Calculated properties

Mg2HgZnTe4 (P-4m2); DSH; theoretical width of the largest electronic gap close to E$_{F}$ 2.243 eV; theoretical energy gap between occupied and unoccupied states 2.243 eV